We ran rev-vdW-DF2 on Sc(cyclo[C(CH2)CHCHCHCH]) adsorbed on Sc/Si-terminated ScSi(010) (axes c < a < b) (remark: the program warned about an electronic state) and found that its shortest Sc-Si distance (adsorbate Sc, surface Si) is 2.61 Å, its shortest bond from adsorbate Sc to surface Sc is 3.22 Å, its shortest C-Sc distance (adsorbate C, surface Sc) is 2.44 Å, its shortest H-Sc distance (adsorbate H, surface Sc) is 2.27 Å, its length of the longest Sc-C bond within the adsorbed species is 2.60 Å and its longest C–C bond in the adsorbed species is 1.47 Å.